Simulation summary

TiAuAl (P63/mmc); r2SCAN, from the Fermi surface; mean free-carrier plasma frequency ω_pl 2.82 eV
Os2ThSi2 (I4/mmm); r2SCAN, from the Fermi surface; mean free-carrier plasma frequency ω_pl 4.30 eV
Sn3Na13Se2 (I4/mmm); r2SCAN, from the Fermi surface; mean free-carrier plasma frequency ω_pl 3.56 eV
BaSi3 (P6_3/mmc); r2SCAN+rVV10, from the Fermi surface; mean free-carrier plasma frequency ω_pl 5.89 eV
Co4NdB4 (P4_2/n); r2SCAN+rVV10, from the Fermi surface; mean free-carrier plasma frequency ω_pl 1.78 eV
Zn4Y3CsTe2 (P-6m2); r2SCAN, from the Fermi surface; mean free-carrier plasma frequency ω_pl 2.04 eV
YCBr (C2/m); r2SCAN+rVV10, from the Fermi surface; mean free-carrier plasma frequency ω_pl 3.80 eV
Rh3Ge4 (I41/a); a sum over the Fermi surface (r2SCAN on LDA's structure, without spin-orbit coupling); mean free-carrier plasma frequency ω_pl 2.69 eV; lowest Drude plasma frequency in any crystal direction 2.27 eV; maximum directional plasma frequency ω_p,max 2.87 eV; rms Fermi velocity 3.00 10⁵ m/s; resistivity–MFP product 22.6 10⁻¹⁶ Ω m²; minimum ρλ over the transport axes 20.5 10⁻¹⁶ Ω m²
OsTi2 (P-3m1); r2SCAN, from the Fermi surface; mean free-carrier plasma frequency ω_pl 3.96 eV
In2Ca4N (I4_1/amd); r2SCAN+rVV10, from the Fermi surface; mean free-carrier plasma frequency ω_pl 2.55 eV
Bi2Ag2Sr (P4/nmm); r2SCAN, from the Fermi surface; mean free-carrier plasma frequency ω_pl 4.12 eV
NiSc2B2 (Cmmm); r2SCAN, from the Fermi surface; mean free-carrier plasma frequency ω_pl 4.71 eV